* surface reaction CH3CHO_ads → CH2CHO_ads + H_ads on single-crystal Mo(110): rev-vdW-DF2 (remark: not checked against measurements) ΔE_rxn (species adsorbed separately) -0.51 eV
* CuAl2 [I4/mcm], off-center Hf on Cu's site: r2SCAN + defect scattering theory (remark: not checked against measurements; a host atom left its site as it relaxed; may depend on the cell's size) direction-averaged residual resistivity per atomic percent in the dilute limit 15.2 μΩ cm per at.%, Δρ_0,a/c in the dilute limit 15.6 μΩ cm per at.%, out-of-plane (c-axis) residual resistivity per at.%, dilute limit 14.4 μΩ cm per at.%
* Si-I, nearest-neighbor V_Si–Sb_Si pair, charge -2, spin 1/2, about D3d symmetry, nucleus: Si with 4 Si at 2.36 to 2.37 Å, 6.06 Å from the atom with the most spin, mean of 6 alike: HSE06 hybrid DFT (remark: probably depends on the cell's size; sensitive to the k-mesh; the isotropic part lacks core polarization) Si-29 contact hyperfine constant -7.69 MHz, ²⁹Si anisotropic hyperfine parameter b (with A∥ = a + 2b) -0.87 MHz
* amorphous In-Zn oxide (In:Zn = 1:1), O atom (bonded to 2 In and 2 Zn; 3.78 Å from the defect) at an O vacancy (charge +2; the missing O was bonded to 1 In and 3 Zn; nearest metals Zn at 2.0 Å, Zn at 2.2 Å, Zn at 2.5 Å, In at 2.6 Å and Zn at 3.4 Å): HSE06 on r2SCAN geometries (remark: such values missed their lab check; a learned potential made the glass) ¹⁷O NMR quadrupolar coupling parameter C_Q -0.94 MHz
* wurtzite Al0.67Sc0.33N doped with 12.5% In on the cation sites, stress-free, one quasi-random Al26Sc16In6N48 cell: r2SCAN meta-GGA (remark: not checked against measurements) a 3.314 Å, c 5.114 Å
* single N-for-O substitution in an amorphous oxide with cation composition In:Ga:Zn = 1:3:2, at an O site originally bonded to Ga at 1.84 Å, Zn at 1.89 Å, In at 2.16 Å: HSE06 (relaxed in HSE06) (remark: a learned potential made the glass; not checked against measurements, and a related check on crystals missed; one site in one model; may include the glass's own relaxation) effective correlation energy U_eff 0.67 eV
* clean TiN(100) vs. a-Al2O3 with 7.2 OH/nm², initial uptake of bis(cyclopentadienyl)dihydridomolybdenum after the inhibitor acetic acid (100 Pa; a full layer wherever it stays), precursor at 10 Pa: transition-state theory on optB88-vdW//r2SCAN+rVV10 (no better than guessing on published processes) (remark: r2SCAN+rVV10 missed its lab check on sticking probabilities; first steps on ideal surfaces, not a film's selectivity; one patch of a glass that a learned potential made; the slab has a lower form; this approach missed its lab check on selectivity; uptake on Al2O3 is rough; uptake on TiN(100) is rough) orders of magnitude in uptake-rate ratio, TiN(100) over Al2O3, at 150 °C -1.1
* amorphous oxide with a metal composition of In:Ga:Zn = 5:1:3, Zn atom (bonded to 4 O; 3.66 Å from the defect) at interstitial H (charge +1; as a hydroxyl; nearest metals In at 2.3 Å, In at 2.5 Å, In at 2.6 Å, Ga at 2.6 Å and In at 3.2 Å): r2SCAN meta-GGA (remark: such values missed their lab check; a learned potential made the glass) C_Q (e²qQ/h) of ⁶⁷Zn -24.4 MHz, quadrupolar asymmetry parameter η_Q 0.47